{"compound": "rhombohedral CuRhF₆", "space_group": "R-3", "method": "r2SCAN meta-GGA", "largest spin moment on one atom [μB]": 0.934}
{"compound": "tetragonal Pd₅SnSe", "space_group": "P4/mmm", "system": "Pb_Sn center, 1/4 substitution", "method": "BEEF-vdW", "remark": "doubtful: it includes the strain energy of another functional's geometry", "substitution energy [eV]": 0.9}
{"compound": "orthorhombic Pd₃As₂", "space_group": "Ibam", "method": "MGGAC", "calculated band gap [eV]": 0.0}
{"compound": "InAl3As3Sb", "space_group": "P3m1", "system": "(11-20) surface, 10.4 Å film", "method": "HSE06 hybrid DFT", "calculated band gap [eV]": 1.7}
{"compound": "AgCu2BiF8", "space_group": "I422", "system": "neutral Ag interstitial, 24-atom cell, from the pure elements", "method": "HSE06 hybrid DFT", "remark": "doubtful: it includes the strain energy of another functional's geometry", "formation energy [eV]": 2.9}
{"compound": "(010)-oriented monoclinic SnGe₄C surface", "space_group": "Cm", "system": "d_slab = 5.7 Å", "method": "DFT (PBEsol)", "surface energy [J/m²]": 0.9}
{"compound": "(001)-oriented tetragonal Rb₂CdF₄ surface", "space_group": "I4/mmm", "system": "d_slab = 6.9 Å", "method": "LDA+SOC", "ionization energy [eV]": 5.8}
{"compound": "Ag2GeTe3", "space_group": "Cc", "system": "(010) surface, 6.7 Å film", "method": "HSE06 hybrid DFT", "ionization energy [eV]": 5.4}